Simulation summary

According to PBEsol, orthorhombic PbTl2CuN6O12 (space group Fmmm, no. 69) has a largest spin moment on one atom of 0.448 μB.

At the PBEsol level, Se<sub>Br</sub> (next to 5 Cs and 1 Rb) in ordered Cs<sub>0.75</sub>Rb<sub>0.25</sub>Br (space group Cmmm) (1 in 16) (remark: doubtful: two programs disagree under PBEsol) shows a largest spin moment on one atom of 0.824 μB.

According to HSE06, Cl<sub>Se</sub> (site 4 of 4) in Ta<sub>2</sub>CrSe<sub>4</sub>Te<sub>2</sub> (space group P3m1) (6.25% Cl) has a largest spin moment on one atom of 3.323 μB.

According to r2SCAN, Ba<sub>3</sub>NbFe<sub>2</sub>O<sub>9</sub> (space group P-3m1) has a largest spin moment on one atom of 3.758 μB.